Simulation summary

Q: What does r2SCAN give for Mg3Zn3S2Se4 (Cm) (on the lattice of Cd3Zn3S2Se4)?
A: The lowest optical phonon at the zone centre (negative if imaginary) is 57.19 cm⁻¹, the mean electronic relative permittivity is 4.989 and the long-wavelength refractive index (mean over directions) is 2.234.

Task: estimate the r2SCAN result for NaAlTe2 (P-3m1).
Answer: volume 27.0 Å³ per atom

Q: What does r2SCAN give for W2V3C5 (P-6m2)?
A: The volume is 9.7 Å³ per atom.

Task: estimate the PBEsol result for AlNi4Sb (F-43m).
Answer: volume 12.7 Å³ per atom

Task: estimate the PBEsol result for Ni3ZnC (Pm-3m) (+1.6% biaxial strain in the (001) plane) (remark: without LO-TO splitting).
Answer: highest zone-center phonon frequency 686 cm⁻¹

Q: What does TASK give for SnSi3 (Pmmn)?
A: The calculated band gap is 0.72 eV.

Q: What does BEEF-vdW give for Ba4O3 (P-43m)?
A: The formation energy is -2.22 eV per atom.

Q: What does r2SCAN give for CaPdO3 (C2/m) (remark: doubtful)?
A: The hole mass (harmonic mean over directions) is 2.428 m_e.